Simulation summary

Within HSE06+SOC, Ag₂GeP₂ [I4̄2d, No. 122] is found to have a ni(300 K) of 9.4e+16 cm⁻³, a ni(600 K) of 1.5e+18 cm⁻³ and a ni(900 K) of 5e+18 cm⁻³.

Within r2SCAN+SOC, Pd(NO₃)₂ (palladium nitrate) [P2₁/c, No. 14] is found to have a ni(900 K) of 2.7e+16 cm⁻³.

Within HSE06+SOC, Sr4SbNTe [Cmcm] is found to have a ni(600 K) of 6.2e+14 cm⁻³ and a ni(900 K) of 4.5e+16 cm⁻³.

MgPt₂Sb₂Zr [I4̄2d, No. 122] was studied in HSE06+SOC, where its ni(300 K) equals 3.8e+14 cm⁻³, its ni(600 K) equals 1.4e+17 cm⁻³ and its ni(900 K) equals 1.6e+18 cm⁻³.

Within HSE06+SOC, CaGeSe₂ [Pm, No. 6] is found to have a ni(600 K) of 6.9e+14 cm⁻³ and a ni(900 K) of 4.6e+16 cm⁻³.

CdS₄Sc₂ thiospinel was studied in r2SCAN+SOC, where its ni(900 K) equals 1.8e+16 cm⁻³.

Within r2SCAN+SOC, AsPdTb [Pnma, No. 62] (remark: The undoped crystal's own electrons and holes change the coefficient by 10 μV/K or more up to 10¹⁹ per cm³ at 300 K, up to 10²⁰ at 600 K and up to 10²⁰ at 900 K, and the second set's often at heavier doping and lower temperature too. Those values, of which some even have their sign reversed, hang on the overlap, and on giving electrons and holes the same relaxation time. r2SCAN can close a real gap. In the DFT code and without spin-orbit coupling, HSE06 gives these bands no gap) is found to have a ni(300 K) of 7.5e+18 cm⁻³, a ni(600 K) of 3.4e+19 cm⁻³ and a ni(900 K) of 8e+19 cm⁻³.

AsGePZn [I2₁2₁2₁, No. 24] was studied in r2SCAN+SOC (remark: The undoped crystal's own electrons and holes change the coefficient by 10 μV/K or more up to 10¹⁸ per cm³ at 900 K, and the second set's often at heavier doping and lower temperature too. Those values hang on the gap, and on giving electrons and holes the same relaxation time. r2SCAN usually makes a gap too narrow. HSE06 gives these bands a gap of 1.60 eV), where its ni(600 K) equals 6.3e+14 cm⁻³ and its ni(900 K) equals 6.5e+16 cm⁻³.

FeGa₃ (iron trigallide) [P4₂/mnm, No. 136] was studied in HSE06+SOC, where its ni(600 K) equals 2.3e+16 cm⁻³ and its ni(900 K) equals 1.1e+18 cm⁻³.

Sc₂S₃ (scandium(III) sulfide) [P1̄, No. 2] was studied in r2SCAN+SOC, where its ni(900 K) equals 1.6e+16 cm⁻³.

Within r2SCAN+SOC, Cu₄InTb [F4̄3m, No. 216] (remark: The undoped crystal's own electrons and holes change the coefficient by 10 μV/K or more up to 10²⁰ per cm³ at 300 K, up to 10²¹ at 600 K and up to 10²¹ at 900 K, and the second set's often at heavier doping and lower temperature too. Those values hang on the overlap, and on giving electrons and holes the same relaxation time. r2SCAN can close a real gap. In the DFT code and without spin-orbit coupling, HSE06 gives these bands no gap) is found to have a ni(300 K) of 6.7e+19 cm⁻³, a ni(600 K) of 9.9e+19 cm⁻³ and a ni(900 K) of 1.6e+20 cm⁻³.

Ag2BeSnTe4 [I-42m] was studied in r2SCAN+SOC (remark: The undoped crystal's own electrons and holes change the coefficient by 10 μV/K or more up to 10²⁰ per cm³ at 300 K, up to 10²⁰ at 600 K and up to 10²¹ at 900 K, and the second set's often at heavier doping and lower temperature too. Those values, of which some even have their sign reversed, hang on the overlap, and on giving electrons and holes the same relaxation time. r2SCAN can close a real gap), where its ni(300 K) equals 6.1e+19 cm⁻³, its ni(600 K) equals 9.5e+19 cm⁻³ and its ni(900 K) equals 1.5e+20 cm⁻³.